Calculations on Hf4MoWPb2 [P4/mmm] (+3% biaxial strain in the (100) plane) with DFT (PBEsol) yield a density of states within about 0.2 eV of the Fermi level of 0.532 states/eV per atom and a mean in-plane stress, positive in tension of 3.513 GPa.

With DFT-LDA, we obtain for 1T-TiS2 [P-3m1] (+1.5% shear strain between [1-100] and [11-20]) a density of states within about 0.2 eV of the Fermi level of 0.224 states/eV per atom, a mean Fermi velocity of 3.731 10⁵ m/s, an energy relative to the unstrained cell of 0.773 meV/atom and a shear stress of 0.955 GPa.

Calculations on La2Co4InGa3 [P-4m2] (+1% uniaxial strain along [001], other dimensions held) with DFT (PBEsol) yield a density of states within about 0.2 eV of the Fermi level of 0.643 states/eV per atom, an energy relative to the unstrained cell of 0.733 meV/atom and a uniaxial stress, positive in tension of 1.638 GPa.

With optB88-vdW, we obtain for MnPtZn2 [P4/mmm] (at 2.5 GPa) a density of states within about 0.2 eV of the Fermi level of 0.589 states/eV per atom, a mean Fermi velocity of 4.788 10⁵ m/s, a spin polarisation near the Fermi level of -49.25 % and a largest spin moment on one atom of 3.320 μB.

Calculations on CuAg3Au3In3 [P3m1] (on the lattice of CuNi3Au3In3) with DFT-LDA yield a density of states within about 0.2 eV of the Fermi level of 0.318 states/eV per atom.

Calculations on PtAg3Cu4 [Pmm2] (+1% biaxial strain in the (100) plane) with vdW-DF-C09 yield a density of states within about 0.2 eV of the Fermi level of 0.242 states/eV per atom.

With DFT (r2SCAN), we obtain for Sr2CoAl [R3m] (on the lattice of Sr2PdAl) a density of states within about 0.2 eV of the Fermi level of 0.937 states/eV per atom, a mean Fermi velocity of 3.149 10⁵ m/s, a shear modulus (Hill average) of 7.45 GPa, a Young's modulus (Hill average) of 19.33 GPa, an elastic constant C11 of 37.66 GPa and an elastic constant C12 of 18.26 GPa.

With DFT (r2SCAN), we obtain for Co6Cu [C2/m] a density of states within about 0.2 eV of the Fermi level of 0.683 states/eV per atom, a spin polarisation near the Fermi level of -61.57 % and a largest spin moment on one atom of 1.887 μB.

Calculations on NbAu [P4/mmm] with AM05 yield a density of states within about 0.2 eV of the Fermi level of 0.865 states/eV per atom and a mean Fermi velocity of 5.356 10⁵ m/s.

With WC, we obtain for CaPt2Al [P4/mmm] a density of states within about 0.2 eV of the Fermi level of 0.400 states/eV per atom.

Calculations on PrIrSi [P4/nmm] with HISS yield a density of states within about 0.2 eV of the Fermi level of 0.388 states/eV per atom, a spin polarisation near the Fermi level of 66.36 % and a largest spin moment on one atom of 2.063 μB.

With hybrid DFT (HSE06), we obtain for AlYMg2 [Fm-3m] a density of states within about 0.2 eV of the Fermi level of 0.320 states/eV per atom and a mean Fermi velocity of 7.514 10⁵ m/s.